Simulation summary

- process FeO(OH)2(g) + e⁻ → Fe(OH)2(g) + O⁺(g) + 2e⁻: B2GP-PLYP-D3(BJ)//ωB97X-D3(BJ) (remark: not checked against measurements; the double hybrid and the other functionals disagree; spin-contaminated) 0 K thermochemical limit for the reaction 15.44 eV
- gas-phase dissociative ionization e⁻ + ZrCl3(NHMe) → ZrCl2(NHMe)⁺ + Cl + 2 e⁻: PBE0-D3(BJ)//ωB97X-D3(BJ) (remark: not checked against measurements) 0 K thermochemical limit for the reaction 11.86 eV
- reaction AlFBr(g) + e⁻ → AlBr(g) + F⁻(g): CCSD(T)//ωB97X-D3(BJ) (remark: not checked against measurements) 0 K thermochemical limit for the reaction 1.31 eV
- gas-phase electron-impact dissociative ionization e + BF2(OH2) → BF(OH2)⁺ + F + 2e: ωB97M-V//ωB97X-D3(BJ) (remark: not checked against measurements) 0 K thermochemical limit for the reaction 12.97 eV
- the gas-phase dissociative electron attachment e⁻ + SnMe3Cl → SnMe3⁻ + Cl: ωB97M-V//ωB97X-D3(BJ) (remark: not checked against measurements) 0 K thermochemical limit for the reaction 2.73 eV
- gas-phase dissociative electron attachment e⁻ + Fe(OH)(Me-amd) → Fe(Me-amd) + OH⁻, Me-amd: N,N'-dimethylacetamidinato: PBE0-D3(BJ)//ωB97X-D3(BJ) (remark: not checked against measurements; a ground state's spin is unsure) 0 K thermochemical limit for the reaction 3.01 eV
- gas-phase dissociative electron attachment e⁻ + ScCl2(OEt) → ScCl2 + OEt⁻: PBE0-D3(BJ)//ωB97X-D3(BJ) (remark: not checked against measurements) 0 K thermochemical limit for the reaction 3.50 eV
- process NiF2(g) + e⁻ → NiF(g) + F⁺(g) + 2e⁻: PBE0-D3(BJ)//ωB97X-D3(BJ) (remark: not checked against measurements) 0 K thermochemical limit for the reaction 22.52 eV
- gas-phase dissociative attachment (e + Te(SiH3)Cl → SiH3 + TeCl⁻): PBE0-D3(BJ)//ωB97X-D3(BJ) (remark: not checked against measurements) 0 K thermochemical limit for the reaction 0.24 eV
- gas-phase ion-pair formation e⁻ + acnac → CH3C(O)CHC(CH3)N⁺ (rearranged) + CH3⁻ + e⁻, parent molecule: the neutral radical of the 4-methylamino-3-penten-2-onato ligand: ωB97M-V//ωB97X-D3(BJ) (remark: not checked against measurements) 0 K thermochemical limit for the reaction 8.66 eV
- gas-phase dissociative attachment (e + HOCH2CH2OH → OH + CH2CH2OH⁻), parent molecule: ethylene glycol: ωB97M-V//ωB97X-D3(BJ) (remark: not checked against measurements) 0 K thermochemical limit for the reaction 3.41 eV
- gas-phase dissociative electron attachment e⁻ + GeH2(OMe2) → GeH(OMe2) + H⁻: ωB97M-V//ωB97X-D3(BJ) (remark: not checked against measurements) 0 K thermochemical limit for the reaction 2.24 eV
- the gas-phase dissociative ionization e⁻ + InBr3(SMe2) → InBr3 + Me2S⁺ + 2 e⁻: r2SCAN-D4//ωB97X-D3(BJ) (remark: not checked against measurements) 0 K thermochemical limit for the reaction 9.49 eV
- gas-phase ion-pair formation e⁻ + SiMe3(NEtMe) → SiMe3⁻ + NEtMe⁺ (rearranged) + e⁻: PBE0-D3(BJ)//ωB97X-D3(BJ) (remark: not checked against measurements) 0 K thermochemical limit for the reaction 8.36 eV
- gas-phase negative ion formation via e⁻ + IrOF4 → IrF4⁻ + O: r2SCAN-D4//ωB97X-D3(BJ) (remark: not checked against measurements) 0 K thermochemical limit for the reaction -0.78 eV
- reaction SeI4(g) + e⁻ → SeI3(g) + I⁻(g): ωB97M-V//ωB97X-D3(BJ) (remark: not checked against measurements) 0 K thermochemical limit for the reaction -2.49 eV
- the gas-phase dissociative ionization e⁻ + Ga(O)H → GaH + O⁺ + 2 e⁻: r2SCAN-D4//ωB97X-D3(BJ) (remark: not checked against measurements) 0 K thermochemical limit for the reaction 18.25 eV
- the gas-phase dissociative electron attachment e⁻ + Sn(SiH3)2 → Sn(SiH3) + SiH3⁻: CCSD(T)//ωB97X-D3(BJ) (remark: not checked against measurements) 0 K thermochemical limit for the reaction 0.82 eV
- gas-phase dissociative ionization e⁻ + SiMe3(vinyl) → SiMe2(vinyl)⁺ + CH3 + 2 e⁻: CCSD(T)//ωB97X-D3(BJ) (remark: not checked against measurements) 0 K thermochemical limit for the reaction 10.05 eV
- gas-phase electron-impact dissociative ionization e + SiHFI2 → SiFI2⁺ + H + 2e: r2SCAN-D4//ωB97X-D3(BJ) (remark: not checked against measurements) 0 K thermochemical limit for the reaction 11.18 eV
- the gas-phase dissociative ionization e⁻ + Ir(hfac)(cod) → Ir(hfac)⁺ + cod + 2 e⁻, cod: 1,5-cyclooctadiene, hfac: hexafluoroacetylacetonato: B2GP-PLYP-D3(BJ)//ωB97X-D3(BJ) (remark: not checked against measurements) 0 K thermochemical limit for the reaction 13.59 eV
- gas-phase dissociative ionization e⁻ + InMe(vinyl) → InMe⁺ + C2H3 + 2 e⁻: CCSD(T)//ωB97X-D3(BJ) (remark: not checked against measurements) 0 K thermochemical limit for the reaction 8.81 eV
- gas-phase ion-pair formation e⁻ + Pd(hfac) → Pd⁺ + hfac⁻ + e⁻, hfac: hexafluoroacetylacetonato: PBE0-D3(BJ)//ωB97X-D3(BJ) (remark: not checked against measurements) 0 K thermochemical limit for the reaction 7.32 eV
- the gas-phase ion-pair formation e⁻ + GeMe(NH2) → Ge(NH2)⁺ + CH3⁻ + e⁻: ωB97M-V//ωB97X-D3(BJ) (remark: not checked against measurements) 0 K thermochemical limit for the reaction 9.45 eV